Simulation summary

DFT-r2SCAN run on diffusion of the interstitial O along the Σ5 (310)[001] symmetric tilt grain boundary in fluorite CoSi2 (remark: not checked against measurements) finished: defect formation energy at the boundary minus that of the same defect in bulk CoSi2 = -1.50 eV